Crystal	Space group	System	Functional	Remark	Result
Pd2Pt3	I4/mmm	(110)-oriented surface, 7.8 Å slab	hybrid DFT (HSE06)	-	theoretical bandgap 0.0 eV
Al2BaSr	Cmcm	(110)-oriented surface, 13.1 Å slab	DFT (r2SCAN)	-	mean nearest-neighbour distance 3.027 Å; film thickness t from the outermost nuclear positions 12.51 Å; smallest interatomic separation 2.541 Å
AgBa6Mg5	Cmmm	-	DFT-PBEsol	-	average DOS within approximately ±0.4 eV of the Fermi level 0.962 states/eV per atom; Hill-averaged shear modulus GH 9.73 GPa; E_Hill 24.92 GPa; Poisson's ratio (Voigt–Reuss–Hill average) 0.281; longitudinal sound velocity vl (polycrystalline) 2.880 km s⁻¹; speed of sound (shear waves, polycrystal) 1.589 km s⁻¹
BaTaSe3	P63/mmc	(10-10) surface, 6.1 Å film	DFT (r2SCAN)	-	mean nearest-neighbour distance 2.744 Å; film thickness t from the outermost nuclear positions 4.263 Å; smallest interatomic separation 2.589 Å
Al12Ni	Im-3	(001)-oriented surface, 7.5 Å slab	DFT (r2SCAN)	-	theoretical bandgap 0.0 eV
Al5MoRhW	P4/mmm	Zn-for-Al substitution (Zn_Al) (next to 6 Al, 2 Mo, 2 Rh and 2 W), substitution level 1/20	MACE-MPA-0 (machine-learned potential)	-	ΔE_sub 0.0 eV
AsO6SbSr2	C2/m	-	LAK	-	theoretical bandgap 1.5 eV
Mg4Hf4Cu3AgZn4	P-43m	-	optB86b-vdW	doubtful: it includes the strain energy of another functional's geometry	E_form -0.1 eV per atom
B2 CoTi	Pm-3m	Cr-for-Ti substitution (Cr_Ti), substitution level 1/16	r²SCAN+rVV10	-	ΔE_sub 0.7 eV
AuHfPd2	P4/mmm	(110)-oriented surface, 12.1 Å slab	hybrid DFT (HSE06)	doubtful: it includes the strain energy of another functional's geometry	surface energy 1.4 J/m²
Sc4Sn3	I-43d	neutral Sc self-interstitial (Sc_i), simulation box of 28 atoms	DFT (r2SCAN)	-	average DOS within approximately ±0.4 eV of the Fermi level 0.705 states/eV per atom
GaAlAsSb	Pmc21	(010) surface, 14.4 Å film	DFT (r2SCAN)	-	valence band maximum below the vacuum level 4.8 eV
Ga2SnSr5	Fmmm	neutral missing Ga atom (V_Ga), supercell size: 32 atoms, reference: pure elements	PET-OMat-S (machine-learned potential)	-	defect formation energy 1.2 eV
AuMg3N	Pm-3m	neutral missing N atom (V_N), simulation box of 40 atoms	DFT-PBEsol	doubtful	average DOS within approximately ±0.4 eV of the Fermi level 0.311 states/eV per atom
Ta3Te2	I4/mmm	two-dimensional structure, 1-layer	HSE06+D3(BJ)	doubtful: it includes the strain energy of another functional's geometry	E_form -0.1 eV per atom
Cl6KNaPu	Cm	-	PBEsol+SOC	-	largest on-site spin moment 3.837 μB; largest orbital moment magnitude on any atom 2.926 μB
In2Ir2Sr	I4/mmm	(100)-oriented surface, 9.0 Å slab	DFT (LDA)	-	theoretical bandgap 0.0 eV
GeIn4S3	I4/mmm	(100)-oriented surface, 8.4 Å slab	hybrid DFT (HSE06)	-	average DOS within approximately ±0.2 eV of the Fermi level 0.214 states/eV per atom
NiAs-type MgSe	-	-	DFT (r2SCAN)	-	unit cell dimension a 3.846 Å; cell parameter along the c axis 6.416 Å
CoPS3	C2/m	two-dimensional structure, 2-layer	DFT (LDA)	-	average DOS within approximately ±0.2 eV of the Fermi level 0.132 states/eV per atom
BiCa2F	P21/c	(001)-oriented surface, 10.3 Å slab	hybrid DFT (HSE06)	-	electron affinity χ 2.3 eV
HgSe3Sn2	C2/c	As-for-Se substitution (As_Se) (4-fold site), substitution level 1/12	DFT (r2SCAN)	doubtful: it includes the strain energy of another functional's geometry	ΔE_sub 1.1 eV
K3NbSe2Te2	Fmm2	-	DFT-PBEsol	-	theoretical maximum bandgap in the neighbourhood of the Fermi energy 1.223 eV; theoretical E_gap (HOMO-LUMO) 1.223 eV
Ca2Ir2La3	C2/m	-	DFT (r2SCAN)	-	average volume per atom 30 Å³ per atom